## Bi2Sn2Zn2PAs (space group P1)
DFT-PBEsol results
mean distance from Bi to its 4 nearest neighbours: 2.811 Å

## Al4Ni5Hf (space group P4/mmm)
optB88-vdW results
density of states within about 0.2 eV of the Fermi level: 0.599 states/eV per atom

## GaCdInF6 (space group P312), (0001) in-plane biaxial strain of +2.4%
DFT-r2SCAN results
energy relative to the unstrained cell: 5.334 meV/atom
mean in-plane stress, positive in tension: 2.133 GPa

## Ga2PtZr (space group Cmcm)
SCAN results
density of states within about 0.4 eV of the Fermi level: 0.383 states/eV per atom

## B3P2Sb (space group P3m1)
DFT-PBEsol results
formation energy: -0.02 eV per atom

## Os2SrO6 (space group P-31m)
SevenNet-l3i5 (machine-learned potential) results
volume: 14.4 Å³ per atom

## In4N2PAs (space group R3m)
MS-PBEl results
density of states within about 0.2 eV of the Fermi level: 0.115 states/eV per atom

## monoclinic silver carbonate, external pressure of 12 GPa
DFT-PBEsol results
computed smallest direct gap: 1.259 eV

## ZnCdMgS3 (space group R3m), under uniaxial strain of -1% in the [11-20] direction
HSE12s results
computed band gap: 2.95 eV

## Sc2OSeF2 (space group R-3m), in the unit cell of Lu2OSeF2
DFT-HSE06 results
computed band gap: 2.36 eV

## B2 NiMn (space group Pm-3m), +1.6% uniaxial strain along [110]
DFT (LDA) results
density of states within about 0.2 eV of the Fermi level: 0.782 states/eV per atom
mean Fermi velocity: 3.294 10⁵ m/s
spin polarisation near the Fermi level: -63.95 %
largest spin moment on one atom: 3.359 μB

## BaH4O2BrCl (space group Cm)
AM05 results
computed smallest direct gap: 5.191 eV